At the MACE-MPA-0+D3(BJ) (machine-learned potential) level, Ga2SeS (R3m) shows an energy of formation of -0.7 eV per atom. According to rev-vdW-DF2, GeSb2S4 (R3m) has an energy of formation of -0.3 eV per atom. At the revPBE level, an ultrathin sheet of As1 Sb1 Se1 Te2 shows an energy of formation of -0.1 eV per atom. At the DFT-PBE level, cubic Cd1 Fe2 Hg1 (Fm3̄m) (remark: not the ground state) shows an energy of formation of 0.6 eV per atom. According to DFT (LDA), orthorhombic Li1 O8 S2 Y1 (Amm2) has an energy of formation of -2.4 eV per atom. At the MACE-MPA-0 (machine-learned potential) level, AlW3 (Fm-3m) shows an energy of formation of 0.1 eV per atom. According to DFT-r2SCAN, monoclinic O2 Sb2 W1 Zr1 (Cm) (remark: doubtful: it includes the strain energy of another functional's geometry) has an energy of formation of -1.1 eV per atom. According to DFT-r2SCAN, tetragonal Ca1 Sr1 (P4/mmm) has an energy of formation of 0.0 eV per atom. According to vdW-DF-C09, tetragonal Cu2 Ge1 O4 Sn1 (P4mm) has an energy of formation of -1.0 eV per atom. According to PBE+U, monoclinic Ag1 Co1 O8 V3 (Cm) has an energy of formation of -2.0 eV per atom. At the MACE-MPA-0 (machine-learned potential) level, MgCo6P4 (P-6m2) shows an energy of formation of -0.6 eV per atom. According to SevenNet-l3i5 (machine-learned potential), monoclinic Cu7 K1 O4 (C2/m) has an energy of formation of -0.5 eV per atom. At the DFT-r2SCAN level, hexagonal Ge2 Ir1 Ni1 Pd2 (P6̄m2) (remark: doubtful: it includes the strain energy of another functional's geometry) shows an energy of formation of -0.2 eV per atom. At the DFT-PBEsol level, orthorhombic Mo1 Ru3 Si3 Ta2 (Amm2) shows an energy of formation of -0.6 eV per atom. At the DFT-r2SCAN level, ZrRuSiN (R3m) shows an energy of formation of -0.5 eV per atom. According to MACE-MPA-0 (machine-learned potential), BiSbS4 (P-6m2) (remark: doubtful: it includes the strain energy of another functional's geometry) has an energy of formation of 0.1 eV per atom. According to DFT-PBE, La2ScLuO6 (P4/mmm) has an energy of formation of -3.3 eV per atom. According to PBE+U, trigonal Ag2 Mn3 O8 V1 (P31c) has an energy of formation of -1.6 eV per atom. At the DFT-PBEsol level, monoclinic Al2 As3 In2 P1 (Pm) shows an energy of formation of -0.3 eV per atom. At the PET-OMat-S (machine-learned potential) level, a sheet of WSeTe shows an energy of formation of -0.2 eV per atom. At the MACE-MPA-0 (machine-learned potential) level, trigonal Cl3 Sn1 (P3̄1m) (remark: doubtful: it includes the strain energy of another functional's geometry) shows an energy of formation of -1.0 eV per atom. At the DFT-PBE level, ZrTi3Si8 (Amm2) shows an energy of formation of -0.6 eV per atom. At the DFT (LDA) level, orthorhombic Hf1 N3 Ti1 Zr1 (Imm2) (remark: doubtful: it includes the strain energy of another functional's geometry) shows an energy of formation of -2.2 eV per atom. At the PET-OMat-S (machine-learned potential) level, monoclinic Al1 B2 N2 P1 (Cm) shows an energy of formation of -0.6 eV per atom. According to DFT-PBE, CsRbLu2Se4 (P1) has an energy of formation of -1.7 eV per atom. According to DFT-PBEsol, Sr2ZrPbO6 (P4/mmm) has an energy of formation of -2.5 eV per atom. According to revPBE, K2AgVS4 (Fddd) has an energy of formation of -1.0 eV per atom. At the PBE+D3(BJ) level, hexagonal Cs2 N2 S1 Zn3 (P6/mmm) shows an energy of formation of -0.1 eV per atom. At the DFT-PBEsol level, cubic Al1 Co1 Ru1 (F4̄3m) shows an energy of formation of 0.3 eV per atom. According to DFT-PBE, rhombohedral Ba1 Cl2 F2 Sr1 (R3̄m) has an energy of formation of -3.0 eV per atom. According to DFT-r2SCAN, orthorhombic Cd1 Cu2 F8 Zn1 (Cccm) (remark: doubtful: it includes the strain energy of another functional's geometry) has an energy of formation of -2.1 eV per atom. At the DFT-PBEsol level, NbPbS2 (P63/mmc) shows an energy of formation of -1.0 eV per atom.